| compound | space group | case | functional | result |
|---|---|---|---|---|
| LiH₂N | - | sheet | HSE12s | calculated widest gap near the Fermi level 4.286 eV; calculated gap between filled and empty levels 4.286 eV |
| Mg3Zr | P4/mmm | neutral Kr interstitial, 48-atom cell | DFT (r2SCAN) | largest shift of a host atom 1.315 Å |